crystal; space group; case; functional; remark; surface energy [J/m2]
MgMnSi; P4/nmm; (100) surface, 3.8 Å film; r2SCAN meta-GGA; doubtful; 1.31
B2CS; I-42d; (110) surface, 10.2 Å film; MACE-MPA-0+D3(BJ) (machine-learned potential); -; 1.09
ScAgSn; P63mc; (10-10) surface, 15.8 Å film; DFT-LDA; doubtful: it includes the strain energy of another functional's geometry; 1.60
TaSn2; Fddd; (100) surface, 8.4 Å film; PET-MAD-S 1.6 (machine-learned potential); -; 1.43
BaCrO4 (barium chromate); Cmcm, orthorhombic; (100) surface, 7.7 Å thick film; PET-MAD-S 1.6 (machine-learned potential); -; 0.27
B2PSb(11-20) slab; R3m, rhombohedral; 6.9 Å thick film; r2SCAN meta-GGA; -; 1.19
Na4GaI5(110) slab; C2/m, monoclinic; 8.6 Å thick film; DFT (PBEsol); -; 0.24
La2Pd6Sn; P-3m1; (10-11) surface, 7.7 Å film; DFT (PBEsol); -; 1.17
RuCuZn2; Fm-3m; (110) surface, 8.3 Å film; PET-OMat-S (machine-learned potential); -; 1.36
CaO2 (calcium peroxide); Immm, orthorhombic; (001) surface, 6.8 Å thick film; DFT (PBEsol); -; 0.77
MgPtPd4(010) slab; Cmmm, orthorhombic; 17.4 Å thick film; EAM (force field); -; 1.76
PbSe (lead selenide); P63/mmc, hexagonal; (10-10) surface, 14.6 Å thick film; DFT (PBEsol); -; 0.32
FePt2Ga(100) slab; I4/mmm, tetragonal; 7.8 Å thick film; SCAN+rVV10; doubtful: it includes the strain energy of another functional's geometry; 2.16
SrBiO2Cl(010) slab; P21/m, monoclinic; 6.3 Å thick film; r2SCAN meta-GGA; -; 0.57
TiNiCuAl(110) slab; F-43m, cubic; 6.2 Å thick film; DFT-LDA; doubtful: it includes the strain energy of another functional's geometry; 2.19
Li2O (lithium oxide); Pnma, orthorhombic; (001) surface, 11.7 Å thick film; PET-OMAD-S (machine-learned potential); -; 0.64